Calculated properties

r²SCAN+U gives the ytterbium nickel iridium oxide Yb₂NiIrO₆ (C2/m) a total DOS at the Fermi energy calculated with SOC of 0.64 per eV per atom. r2SCAN meta-GGA predicts that the Fe-Al compound Fe₂Al (C2/m) has a ħω_p of 5.31 eV, a square root of the mean-square Fermi velocity of 5.28 ×10⁵ m/s, a ρλ of 11.7 ×10⁻¹⁶ Ω m², a lowest free-carrier plasma energy of 4.85 eV, a largest principal value of ω_p of 5.58 eV and a product of resistivity and electron mean free path along the most favourable axis of 10.3 ×10⁻¹⁶ Ω m². r2SCAN meta-GGA gives the Zn-Ga-Al compound Zn₂Ga₄Al₃ (P3m1) an average volume of zinc atoms by Bader partitioning of 16.5 Å³, an average volume of gallium atoms by Bader partitioning of 17.9 Å³ and an average volume of aluminum atoms by Bader partitioning of 14.9 Å³. r2SCAN meta-GGA predicts that Ru5Al4Sn (P4/mmm) has a theoretical energy band gap of 0.0 eV. r2SCAN meta-GGA predicts that SnSbO₄ (Cmmm) has an average volume of tin atoms by Bader partitioning of 10.5 Å³, an average volume of antimony atoms by Bader partitioning of 11.9 Å³ and an average volume of oxygen atoms by Bader partitioning of 13.5 Å³. r2SCAN meta-GGA predicts that LaIr₂B₂C (I4/mmm) has a small-sphere absorption in water over the 400–700 nm range of 15 μm²/μm³ and a small-sphere absorption in water over the 700–1350 nm range of 7.1 μm²/μm³. r²SCAN+rVV10 predicts that the magnesium beryllium tin arsenide MgBeSn₂As₄ (I4̄) has a theoretical rate of change of the minimum vertical gap with the natural logarithm of volume of -3.35 eV and an inverse volume compressibility of 61.9 GPa. r2SCAN meta-GGA gives the Co-Ir-Zn-Al compound CoIrZnAl (F4̄3m) a cobalt 3d occupation number per atom of 8.0, a barycentre of the filled part of the Co 3d band referenced to the Fermi energy of -1.84 eV, an iridium 5d occupation number per atom of 8.4, a barycentre of the filled part of the Ir 5d band referenced to the Fermi energy of -3.04 eV, a zinc 3d occupation number per atom of 9.9 and a barycentre of the filled part of the Zn 3d band referenced to the Fermi energy of -7.36 eV. HSE06 hybrid DFT predicts that the niobium selenide Nb₃Se₄ (C2/m) has a theoretical energy band gap of 0.0 eV. Measurements on Nb3Se4 (Nb3Te4 type, P63/m) find a band gap of 0 eV (a metal, no gap). r²SCAN with spin–orbit coupling gives the cobalt copper antimonide CoCuSb (P4/nmm) a magnetocrystalline anisotropy constant of -0.60 MJ/m³, an E_MCA of -0.18 meV per magnetic atom and a spin-only saturation magnetization μ₀M_s of 0.35 T. r2SCAN meta-GGA predicts that the gold indium tin antimonide Au₄In₃Sn₂Sb (P3m1) has a bulk modulus B of 78 GPa. r2SCAN meta-GGA gives the cesium aluminum uranium oxide Cs₂AlU₃O₁₂ (R3̄m) a CIELAB lightness L* of 42, a CIELAB a* of 0.00, a CIELAB yellow-blue coordinate b* of -10 and a C* value in CIELAB color space of 10. r2SCAN meta-GGA gives Ba4Ta2O9 (P63/m) a B/G of 2.37, a longitudinal wave velocity of 4.42 km s⁻¹, a sound velocity v_T (shear mode) of 2.30 km s⁻¹, an average speed of sound of 2.57 km s⁻¹, a T_Debye of 293 K and an amorphous limit of the lattice thermal conductivity of 0.74 W/mK. r2SCAN meta-GGA gives the La-Cu-Ga compound LaCuGa (P6̄m2) an imaginary part of the interband dielectric function at 0.5 eV of 57, an imaginary part of the interband dielectric function at 0.75 eV of 34, an imaginary part of the interband dielectric function at 1 eV of 28, an imaginary part of the interband dielectric function at 1.25 eV of 30, an imaginary part of the interband dielectric function at 1.5 eV of 26 and an imaginary part of the interband dielectric function at 2 eV of 13. r2SCAN meta-GGA predicts that the Y-Ag-In compound Y₃Ag₄In₂ (C2/m) has a real part of the dielectric function at 633 nm of -7.0 and an imaginary part of the dielectric constant at a wavelength of 633 nm of 11. HSE06 hybrid DFT gives NaAg2CeCl8 (P2/m) a theoretical minimum direct band gap of 0.47 eV. r²SCAN+rVV10 gives the barium aluminum arsenide Ba₅Al₂As₆ (Pbam) an atomic volume of 31 Å3/atom. r2SCAN meta-GGA predicts that TiCuGa (Imma) has an E_f of -0.4 eV atom⁻¹. r2SCAN meta-GGA predicts that the hafnium vanadium carbide Hf₂V₂C₃ (C2/m) has a modulus of elasticity in shear of 152 GPa, a Young's modulus of 368 GPa, a Poisson's ratio σ of 0.21, a ρ of 9.73 g/cm³, an inverse volume compressibility of 215 GPa and a universal anisotropy of 0.31. r2SCAN meta-GGA predicts that the Hf-Ni-Be compound Hf₂Ni₂Be₁₅ (R3̄m) has a small-sphere absorption in water over the 400–700 nm range of 21 μm²/μm³ and a small-sphere absorption in water over the 700–1350 nm range of 4.9 μm²/μm³. r²SCAN+rVV10 gives the rubidium barium strontium bromide Rb₂BaSrBr₆ (P2₁/c) an energy above the hull (EAH) of 50 meV per atom, an energy of cohesion of 3.73 eV atom⁻¹ and a ρ of 3.70 g/cm³. r²SCAN+rVV10 gives the Ca-Mg-Bi compound CaMgBi₃ (Pbcm) a ħω_p of 3.98 eV, a square root of the mean-square Fermi velocity of 5.81 ×10⁵ m/s, a ρλ of 24.2 ×10⁻¹⁶ Ω m², a lowest free-carrier plasma energy of 1.73 eV, a largest principal value of ω_p of 5.51 eV and a product of resistivity and electron mean free path along the most favourable axis of 14.8 ×10⁻¹⁶ Ω m². r²SCAN+U gives Cu2NiMn3O8 (R-3m) a logarithmic volume derivative of the magnetic moment of 0.92 and an inverse volume compressibility of 172 GPa. r2SCAN meta-GGA gives the Rh-Zn compound Rh₂Zn (C2/m) an atomic volume of 14 Å3/atom.